DFT results

Crystal & Space group & Case & Theory & Remark & Result \\
\hline
intermetallic Ag2In3Bi(110) surface & #42 & film thickness 7.4 Å & DFT (r2SCAN) & - & average nearest-neighbor distance 2.893 angstrom; film thickness (nucleus to nucleus) 6.101 angstrom; minimum distance between any two atoms 2.808 angstrom \\
InAl2AsSb2(100) surface & #44 & film thickness 10.8 Å & r2SCAN+SOC & doubtful: it includes the strain energy of another functional's geometry & surface energy σ 0.6 J m⁻² \\
ThCuAsO & #129 & Y(Th), 1-in-8 replacement & DFT (r2SCAN) & - & a-axis length 3.949 angstrom; cell parameter along the c axis 8.489 angstrom; ⟨dNN⟩ (dopant site, 4-fold coordination) 2.345 angstrom; volumetric strain based on volume per atom -0.479 % \\
Hf3ZrSe3Te5 & P3m1 & Cl substituting for Te (site 1 of 5), 1 in 20 & r2SCAN+D3(BJ) & - & ΔE_sub -1.2 eV \\
MnAl2Ge & - & (001) film, about 8 Å thick (on the ordered crystal's own axes) & PBEsol+SOC & - & total magnetic moment per atom 0.1 μB/atom \\
intermetallic RuCoNi & #12 & - & hybrid DFT (HSE06) & - & total magnetic moment per atom 1.5 μB/atom \\
ordered Ga1.5Al0.5NP & #38 & Hg(Al), 1-in-4 replacement & DFT-LDA & - & theoretical energy gap between occupied and unoccupied states 0.000 eV \\
Zr4BN2 & Cmcm & F substituting for N, 1 in 12 & optB88-vdW & doubtful: it includes the strain energy of another functional's geometry & ΔE_sub 0.2 eV \\
ordered Hf0.5Zr1.5Se3 & #146 & - & DFT (PBEsol) & - & ΔEf -1.4 eV/atom \\
hafnium zirconium titanium nitride Hf3Zr2Ti2N7 & #12 & - & PET-OMat-S (machine-learned potential) & - & shear modulus (VRH average) 136.7 GPa; modulus of elasticity (Hill average) 346.3 GPa; Voigt-Reuss-Hill Poisson ratio ν_VRH 0.267 \\
yttrium scandium indium nitride Y2Sc4InN7 & #166 & neutral V(Sc) (site 2 of 2), cell size N_atoms = 42 & DFT (r2SCAN) & doubtful: the moment doesn't fit the electron count, so bands are partly filled on this k-mesh & theoretical maximum gap around the Fermi energy 1.202 eV; theoretical energy gap between occupied and unoccupied states 0.000 eV \\
Ho2SbO2(100) surface & #139 & film thickness 3.8 Å & DFT (PBEsol) & - & density of states within about 0.2 eV of the Fermi energy 0.977 states/eV per atom; largest atomic spin magnetic moment 3.729 Bohr magnetons \\
In3Al3As2Sb4 & Cm & - & MACE-MPA-0 (machine-learned potential) & - & incompressibility 46 GPa \\
Ru2Cl5I & Amm2 & - & optB86b-vdW & - & density of states within about 0.4 eV of the Fermi energy 0.732 states/eV per atom \\
Sc6As5Se & #12 & - & SOGGA & - & volume per atom 20 Å³ per atom \\
intermetallic La6IrSn2(10-10) surface & #189 & film thickness 7.3 Å & vdW-DF-cx & doubtful: it includes the strain energy of another functional's geometry & surface energy σ 1.2 J m⁻² \\
TiMnIrSn & F-43m & - & PET-OMat-S (machine-learned potential) & - & lowest ω_opt(Γ) (< 0 if imaginary) 185.3 cm-1 \\
intermetallic Fe2Co(110) surface & #139 & film thickness 5.9 Å & DFT (PBEsol) & - & density of states within about 0.2 eV of the Fermi energy 0.880 states/eV per atom; spin polarization near EF -59.05 %; largest atomic spin magnetic moment 2.792 Bohr magnetons \\
ordered NbTe0.5Se2.5 & #6 & - & r2SCAN+D3(BJ) & doubtful & energy relative to the composition-weighted average of NbTe3 and NbSe3 in their P21/m forms 6.377 meV per atom \\
ScTa2Ga4 & I4/mmm & - & DFT (PBEsol) & - & volume per atom 17 Å³ per atom \\
Co4InO8 & F-43m & - & PET-OMat-S (machine-learned potential) & - & vL (polycrystal) 6.105 km/s; polycrystalline shear wave velocity 2.913 km/s; Debye temperature derived from elastic moduli 440.9 K \\
half-Heusler MgCuSb & - & Ag(Mg), 25% Ag-doped & DFT (r2SCAN) & - & density of states within about 0.4 eV of the Fermi energy 0.207 states/eV per atom \\
KNaGdTaO5 & #129 & - & DFT (r2SCAN) & - & largest atomic spin magnetic moment 6.944 Bohr magnetons \\
MgLaZn2In & I-4m2 & Pb substituting for In, 1 in 5 & DFT (PBEsol) & - & ΔE_sub 0.1 eV \\
WFe5Al4 & P4/mmm & (101) surface, 5.6 Å film & DFT (r2SCAN) & doubtful & vacuum work function 4.2 eV \\
ordered Mg0.5Hg0.5SiAs2 & #82 & Ga(Si) (site 2 of 2), 1-in-16 replacement & r2SCAN+D3(BJ) & - & ΔE_sub 0.3 eV \\
RbCdGeAs2 & #2 & neutral V(As) (site 4 of 4), 40-atom host supercell, chemical potentials taken from the elemental phases & hybrid DFT (HSE06) & doubtful: it includes the strain energy of another functional's geometry & E_form 1.8 eV \\
Hf2TaSe3Te3 & #156 & neutral Se(Te) (site 3 of 3), 36-atom host supercell, chemical potentials taken from the elemental phases & r2SCAN+D3(BJ) & - & E_form -0.9 eV \\
Ti3GaC & Cmmm & neutral Ti interstitial, 30-atom cell & DFT-LDA & doubtful: the average over energy may be far from the value at the Fermi level itself, and can even change the other way & density of states within about 0.4 eV of the Fermi energy 0.703 states/eV per atom \\
Nb5Fe4Si4 & I4/m & neutral Fe-on-Nb antisite (12-fold site), 26-atom cell & r2SCAN+rVV10 & - & density of states within about 0.4 eV of the Fermi energy 0.584 states/eV per atom; spin polarization near EF -8.32 %; total spin magnetic moment of the cell 21.61 Bohr magnetons; largest atomic spin magnetic moment 2.573 Bohr magnetons \\
palladium nickel aluminum phosphide PdNi4AlP & #123 & Ga(Al), 1-in-4 replacement & r2SCAN+SOC & - & density of states within about 0.4 eV of the Fermi energy 0.282 states/eV per atom \\
B2 CoFe & Pm-3m & Ir substituting for Co, 1 in 16 & DFT (r2SCAN) & - & density of states within about 0.4 eV of the Fermi energy 0.468 states/eV per atom; spin polarization near EF -43.69 %; total spin magnetic moment of the cell 76.51 Bohr magnetons; largest atomic spin magnetic moment 3.124 Bohr magnetons \\